Task: estimate the DD-RSH-CAM, as a correction to r2SCAN+rVV10 result for a (010) slab of orthorhombic Ba2 Br1 O4 P1 (space group Pbcm, No. 57).
Answer: depth of the valence band maximum below the vacuum level from DD-RSH-CAM 7.99 eV and electron affinity (EA) from the DD-RSH-CAM hybrid functional 0.46 eV

Task: estimate the DD-RSH-CAM, as a correction to r2SCAN+rVV10 result for a (10-10) slab of hexagonal Cd1 Cl1 H1 O1 (space group P6_3mc, No. 186).
Answer: depth of the valence band maximum below the vacuum level from DD-RSH-CAM 9.47 eV and electron affinity (EA) from the DD-RSH-CAM hybrid functional 3.79 eV